MS0 predicts that In3GaTe2SeS (Cm) has a hole eff. mass (directional harmonic avg.) of 0.298 m₀.
DFT (PBEsol) gives MgLaIr2Ge2 (P-3m1) a product of resistivity and electron mean free path in the ab plane of 12.18 10⁻¹⁶ Ω m², a (ρλ)_c of 14.11 10⁻¹⁶ Ω m², a νH of 0.289, an isotropic aggregate VP of 4.385 km/s, an isotropic aggregate VS of 2.387 km/s and a Debye temperature derived from elastic moduli of 300.2 K.
r2SCAN meta-GGA predicts that Sr2BaCd (P4mm) (remark: without LO-TO splitting) has a top zone-centre optical mode of 98 cm^-1.
PET-OMAD-S (machine-learned potential) predicts that Al3NP2 (Imm2) has a B0 of 106 GPa.